- the reactant complex of the gas-phase ligand exchange ScCp2Cl + Si2H6 → ScHCp2 + SiH3SiH2Cl, singlet: ωB97X-D3(BJ) Sc–Cl separation for the bond that undergoes scission in the reaction 2.41 Å, scandium-chlorine bond order from Mayer analysis for the bond that the reaction breaks 0.87, Si–H separation for the bond that undergoes scission in the reaction 1.50 Å, silicon-hydrogen bond order from Mayer analysis for the bond that the reaction breaks 0.74, distance between the Sc and H atoms that become bonded in the reaction 2.12 Å, Mayer bond order of the Sc–H bond formed in the reaction 0.20
- gaseous ScCl2(NiPr2), name: dichloro(diisopropylamido)scandium: ωB97X-D3(BJ) central atom–ligand distance d(Sc–Cl) 2.324 Å, r(Sc-N) 1.936 Å, ∠Cl–Sc–Cl 125 °, min ∠Cl-Sc-N 117 °, largest chlorine–scandium–nitrogen bond angle 118 °
- gas-phase ligand exchange Sc(MeCp)3 + AlCl3 → Sc(MeCp)2Cl + Al(MeCp)Cl2: ωB97X-D3(BJ) interatomic distance R(Sc-Cl) of the newly created bond in the first product 2.37 Å, MBO of the newly formed Sc–Cl bond in product 1 0.97, Hirshfeld charge q(Sc) in the first product 0.43 e, r(Al–C) for the bond formed in the second product 2.19 Å, Mayer bond index for the Al-C bond formed in the second product 2.15, q(Al) (Hirshfeld, second product) 0.46 e
- proton-transfer transition state of the gas-phase ligand exchange ScCl3 + CH3C(O)OH → Sc(CH3C(O)O)Cl2 + HCl, via the spin-singlet route: ωB97X-D3(BJ) d(Sc–Cl) of the breaking bond 2.56 Å, MBO of the breaking Sc–Cl bond 0.49, d(H–O) of the breaking bond 1.46 Å, MBO of the breaking H–O bond 0.16, interatomic distance R(Sc-O) of the incipient bond 2.07 Å, MBO(Sc···O) for the bond being formed 0.84